First-principles data

CCSD(T)//ωB97X-D3(BJ) run on gas-phase dissociative ionization e⁻ + ZrCl2(NMe2) → ZrCl2 + NMe2⁺ (rearranged) + 2 e⁻ (remark: not checked against measurements) finished: thermodynamic threshold energy at 0 K = 10.00 eV
PBEsol ΔSCF on r²SCAN+rVV10 geometries run on ZrO2(001) (monoclinic, hydroxylated, bridging OH at 7.5 nm⁻²), surface Zr atom (bonded to 6 O, and to N of the adsorbate; 1.0 Å below the adsorbate-free surface's top heavy atom) beside the adsorbed product of the step O-H* + O-Hf(NEtMe)3* → (O)2Hf(NEtMe)2* + HNEtMe (earlier: Hf(NEtMe)4 binds at O-H and loses NEtMe as HNEtMe), surface concentration Γ = 0.93 nm⁻² (remark: its lab check passed, but had no case like this; the product may have lower forms; less sure for a transition metal in a compound) finished: ΔBE(Zr 3d5/2) vs. the substrate peak = -0.09 eV
LC-ωPBE-D3(BJ)/SMD//B3LYP-D4 run on the aqueous cleavage of the Si-H bond of SiH3-H by water (helped by NH3), 3 further explicit waters, etchant at 1 mol/L, associative path (remark: this method missed its lab check; no saddle was found, so a constrained structure stands in for it) finished: G_rel(TS2) at 25 °C (Si–H bond rupture, isolated reactants = 0) = 94.3 kJ mol⁻¹
LAK on r²SCAN geometries run on amorphous In-Ga oxide (In:Ga = 2:1), O atom (bonded to 1 In and 2 Ga; 2.71 Å from the defect) at an O vacancy holding one H (charge -1; as H on metal; the missing O was bonded to 1 In and 2 Ga; nearest metals In at 1.5 Å, Ga at 2.1 Å, Ga at 2.1 Å, In at 3.2 Å and Ga at 3.4 Å) (remark: such values missed their lab check; a learned potential made the glass; the structure isn't a minimum in HSE06; it may ionize in a larger cell; metals trap two of the electrons, and in HSE06 such forms are almost never as stable as charge +1) finished: ¹⁷O quadrupolar coupling constant C_Q = -4.24 MHz
hybrid DFT (HSE06) run on nitrogen vacancy near the Si2N2O/Si(001) interface, interface 1, depth 0.4 Å into a-Si2N2O, 3 silicon neighbors (remark: one site in one model) finished: total spin magnetisation in charge state -1 = 0.00 μ_B, minimum Si–Si distance across the vacancy (q = -1) = 2.42 angstrom
DFT (r2SCAN) run on W interstitial in a-HfO2, q = +2, midgap Fermi level, mean over the most stable site in each supercell (remark: not checked against measurements; a learned potential made the glass) finished: E_sol vs. bulk W = 2.54 eV, solution energy with a gas-phase W atom as reference = -5.39 eV
hybrid DFT (HSE06) run on zinc-blende gallium phosphide (#216), cadmium-on-gallium substitution complexed with a cadmium-on-gallium substitution (CdGa–CdGa), q = -1, S = 1/2, approximately C_2v symmetry finished: spin population summed over all Cd atoms = 0.08 electrons, spin population summed over all Ga atoms = 0.04 electrons, spin population summed over all P atoms = 0.89 electrons
r²SCAN on r²SCAN+rVV10 geometries run on α-cristobalite SiO2(101) with 4.9 single silanols per nm², surface O atom (bonded to H and Si, and to Sc of the adsorbate; 0.2 Å above the adsorbate-free surface's top heavy atom) beside intact adsorbed Sc(MeCp)3, coverage 0.61 per nm² (remark: partly dissociated, with a bond stretched by over 18%) finished: ground-state Bader charge of O = -1.52 e, atoms-in-molecules (AIM) charge on O with the core vacancy present and its charge counted = -1.06 e
optB88-vdW//rev-vdW-DF2 run on the reaction Ti(N(CH3)2)2Cl2* → Ti(N(CH3)2)Cl2* + N(CH3)2* on Al-terminated γ-TiAl(110) precovered with 7.3 Cl per nm², 1.37 nm² cell (remark: the same calculation in rev-vdW-DF2 missed its lab check on clean surfaces' barriers; the layer has a lower arrangement that the search missed; the surface itself rearranges; counts from the reactant's rearranged layer; the top may be too high, as its layer is in a higher form than the reactant's; the search may have missed a lower arrangement of the layer; may include a further rebuilding of the surface; the layer is metastable; it binds differently on the clean surface) finished: transition-state energy relative to that on the clean surface, both referenced to the gas phase = 1.60 eV
PBE0-D3(BJ)/SMD//B3LYP-D4 run on acid hydrolysis of the Al–P bond in the AlP cluster model AlCl2(H2O)-PH2 by aqueous H3O⁺, 3 extra explicit H2O, [etchant] = 1 M, hydrolysis pathway (remark: this method missed its lab check; the vibrations don't confirm a saddle; includes the metal's uptake of water; the metal may hold too few waters) finished: G_rel(TS2) at 25 °C (Al–P bond rupture, isolated reactants = 0) = -50.7 kJ mol⁻¹
r²SCAN+rVV10 run on tetragonal (P42/nmc) HfO2 with Ag on 6.25% of the cation sites and compensating vacancies on 4.69% of the O sites, stress-free, one quasi-random Hf30Ag2O61 cell (remark: not checked against measurements; the tetragonal cell is distorted, and is tetragonal only on average) finished: calculated band-gap energy (counting any defect levels) = 3.05 eV
harmonic transition-state theory on optB88-vdW//rev-vdW-DF2 run on CH3CH2I(a) → C2H5(a) + I(a) on the Ru(0001) surface with a preadsorbed oxygen density of 9.8 atoms/nm², in-plane cell area 1.02 nm² (remark: the same calculation in rev-vdW-DF2 missed its lab check on clean surfaces' barriers; a structure isn't fully relaxed; any barrier to entering the layer is left out) finished: log10 of the reactive sticking probability at 300 °C, assuming no blocking by the layer = 0.0